Calculated properties

Calculations on the V_B–F complex in hafnium boride (HfB2) (P6/mmm) with RPBE on rescaled r²SCAN geometries (remark: not checked against measurements) yield a log10 of the vacancy concentration per host atom required to trap 50% of the F at 100 °C of -42.6, a log10 of the vacancy concentration per host atom required to trap 50% of the F at 400 °C of -23.8 and a log10 of the vacancy concentration per host atom required to trap 50% of the F at 800 °C of -15.1.